{"formula": "rhombohedral Pt2CuZn", "sg": "R-3m, no. 166", "case": "neutral Zn vacancy, 36-atom cell", "xc": "BEEF-vdW", "electronic DOS in a window of about ±0.4 eV centered on the Fermi energy [states/eV per atom]": 0.466}
{"formula": "tetragonal CsCu4S3", "sg": "P4/mmm, no. 123", "xc": "HSEsol", "electronic DOS in a window of about ±0.4 eV centered on the Fermi energy [states/eV per atom]": 0.338}
{"formula": "Ca3GaO", "sg": "Pm-3m", "xc": "DFT-HSE06", "electronic DOS in a window of about ±0.4 eV centered on the Fermi energy [states/eV per atom]": 0.414}
{"formula": "tetragonal ZrTiZnGa", "sg": "I-4m2, no. 119", "case": "Sc substituting for Zr, 1 in 8", "xc": "DFT-HSE06", "electronic DOS in a window of about ±0.4 eV centered on the Fermi energy [states/eV per atom]": 0.591}
{"formula": "cubic V6IrNi", "sg": "Pm-3, no. 200", "case": "Au substituting for Ir, 1 in 4", "xc": "DFT-PBEsol", "electronic DOS in a window of about ±0.4 eV centered on the Fermi energy [states/eV per atom]": 1.117}
{"formula": "In3AlN3P", "sg": "P3m1", "case": "Sn substituting for In (next to 4 N), 1 in 12", "xc": "DFT-r2SCAN", "electronic DOS in a window of about ±0.4 eV centered on the Fermi energy [states/eV per atom]": 0.098}
{"formula": "orthorhombic MoNbSe4", "sg": "Pmma, no. 51", "xc": "DFT-PBEsol", "electronic DOS in a window of about ±0.4 eV centered on the Fermi energy [states/eV per atom]": 0.568}
{"formula": "Ni2InBi", "sg": "P-6m2", "case": "neutral Bi vacancy (site 1 of 2), 36-atom cell", "xc": "DFT-PBEsol", "electronic DOS in a window of about ±0.4 eV centered on the Fermi energy [states/eV per atom]": 0.682}
{"formula": "tetragonal Nb3Ru7Ir2", "sg": "P-4m2, no. 115", "case": "neutral Ir vacancy, 48-atom cell", "xc": "MGGAC", "remark": "doubtful: the average over energy may be far from the value at the Fermi level itself, and can even change the other way", "electronic DOS in a window of about ±0.4 eV centered on the Fermi energy [states/eV per atom]": 0.960}
{"formula": "tetragonal Mg12RhIn3", "sg": "P4/mmm, no. 123", "case": "Tl substituting for In (site 2 of 2), 1 in 6", "xc": "DFT (LDA)", "electronic DOS in a window of about ±0.4 eV centered on the Fermi energy [states/eV per atom]": 0.440}
{"formula": "V4ZnC2S", "sg": "P-6m2", "xc": "AM05", "electronic DOS in a window of about ±0.4 eV centered on the Fermi energy [states/eV per atom]": 0.619}
{"formula": "monoclinic NbW3S7Se", "sg": "Cm, no. 8", "case": "Cl substituting for S (site 4 of 7), 1 in 14", "xc": "HSE06+D3(BJ)", "electronic DOS in a window of about ±0.4 eV centered on the Fermi energy [states/eV per atom]": 0.139}
{"formula": "tetragonal VPd5Au2", "sg": "I4/mmm, no. 139", "case": "neutral vanadium vacancy, 32-atom cell", "xc": "r2SCAN+D3(BJ)", "remark": "doubtful: a missing or small moment may come from starting with too little spin, or none", "electronic DOS in a window of about ±0.4 eV centered on the Fermi energy [states/eV per atom]": 0.807}
{"formula": "hexagonal Sc10Sb3Te3", "sg": "P-62m, no. 189", "case": "In substituting for Sc (next to 3 Sb, 2 Sc and 3 Te), 1 in 20", "xc": "DFT-HSE06", "electronic DOS in a window of about ±0.4 eV centered on the Fermi energy [states/eV per atom]": 0.570}
{"formula": "monoclinic CaSb3", "sg": "C2/m, no. 12", "xc": "r2SCAN+D3(BJ)-ATM", "electronic DOS in a window of about ±0.4 eV centered on the Fermi energy [states/eV per atom]": 0.175}
{"formula": "monoclinic Mg5Ag6Cd", "sg": "C2/m, no. 12", "xc": "DFT-PBEsol", "remark": "doubtful", "electronic DOS in a window of about ±0.4 eV centered on the Fermi energy [states/eV per atom]": 0.263}